Computed values

RPBE on rescaled r2SCAN geometries run on cubic HfN (Fm-3m, No. 225), He interstitial defect, under 1 bar of He, if no compound forms (remark: not checked against measurements) finished: common logarithm of the equilibrium He-to-host atom ratio in solid solution at 100 °C = -68.1, common logarithm of the equilibrium He-to-host atom ratio in solid solution at 400 °C = -40.7, common logarithm of the equilibrium He-to-host atom ratio in solid solution at 800 °C = -28.0
RPBE run on hexagonal Co (P63/mmc, No. 194), He bound to a monovacancy, ferromagnetic, vacancies in equilibrium, under 1 bar of He, if no compound forms (remark: not checked against measurements) finished: common logarithm of the equilibrium He-to-host atom ratio in solid solution at 100 °C = -60.7, common logarithm of the equilibrium He-to-host atom ratio in solid solution at 400 °C = -36.3, common logarithm of the equilibrium He-to-host atom ratio in solid solution at 800 °C = -24.9
r2SCAN run on cubic Pt (Fm-3m, No. 225), He interstitial defect, under 1 bar of He, if no compound forms (remark: not checked against measurements; run without spin, though r2SCAN would give the crystal moments) finished: common logarithm of the equilibrium He-to-host atom ratio in solid solution at 100 °C = -73.8, common logarithm of the equilibrium He-to-host atom ratio in solid solution at 400 °C = -43.3, common logarithm of the equilibrium He-to-host atom ratio in solid solution at 800 °C = -29.2
r2SCAN run on orthorhombic RhSi (Pnma, No. 62), He interstitial defect, under 1 bar of He, if no compound forms (remark: not checked against measurements) finished: common logarithm of the equilibrium He-to-host atom ratio in solid solution at 100 °C = -58.9, common logarithm of the equilibrium He-to-host atom ratio in solid solution at 400 °C = -35.7, common logarithm of the equilibrium He-to-host atom ratio in solid solution at 800 °C = -24.9